Computed values

Task: estimate the PET-OMat-S (machine-learned potential) result for TiIr2Cu (space group P4/mmm).
Answer: bulk modulus B_0 229 GPa

Q: What does PET-OMat-S (machine-learned potential) give for tetragonal BiCoIn2La (space group P4/mmm, #123)?
A: The bulk modulus B_0 is 57 GPa.

Task: estimate the PET-MAD-S 1.6 (machine-learned potential) result for Ta3Nb3Pt2 (space group R32) (1 + 1 superlattice).
Answer: bulk modulus B_0 177 GPa

Task: estimate the PET-MAD-S 1.6 (machine-learned potential) result for Ca2AgMg (space group P21/m).
Answer: bulk modulus B_0 30 GPa

Q: What does EAM (force field) give for monoclinic AuCuNi6 (space group P2/m, #10) (1:1 superlattice)?
A: The bulk modulus B_0 is 151 GPa.

Q: What does PET-OMat-S (machine-learned potential) give for tetragonal HfMn2Ta (space group P4/mmm, #123)?
A: The bulk modulus B_0 is 183 GPa.

Task: estimate the DFT-r2SCAN result for ZrVPt4Ga2 (space group P-6m2) (1 + 1 superlattice).
Answer: bulk modulus B_0 202 GPa

Q: What does MACE-MPA-0 (machine-learned potential) give for tetragonal ordered InSb0.5As0.5 (space group P4/nmm, #129) (2:2 superlattice)?
A: The bulk modulus B_0 is 52 GPa.